Computed values

crystal & symmetry & system & theory & remark & result \\
\hline
wurtzite cadmium sulfide & P63mc & interstitial Fe (Fe_i) & r²SCAN+rVV10 & - & net atomic charge of Fe from Bader analysis, defect charge state +2 0.97 e; net atomic charge of Fe from Bader analysis, defect charge state +1 0.68 e \\
h-BN & P63/mmc & interstitial Fe & r²SCAN+rVV10 & - & net atomic charge of Fe from Bader analysis, defect charge state +1 0.91 e; net atomic charge of Fe from Bader analysis, defect charge state 0 0.55 e \\
GeSi3 & P-4m2 & Fe-for-Si substitution (FeSi), ordered alloy, Wyckoff position 2g with 2 Si and 2 Ge neighbors at an average distance of 2.38 Å & r2SCAN & may be far off, from a poor partition & net atomic charge of Fe from Bader analysis, defect charge state 0 0.32 e \\
cubic indium oxide & - & interstitial Fe (Fe_i) & r2SCAN & - & net atomic charge of Fe from Bader analysis, defect charge state +4 1.77 e; net atomic charge of Fe from Bader analysis, defect charge state +3 1.70 e; net atomic charge of Fe from Bader analysis, defect charge state +2 1.32 e \\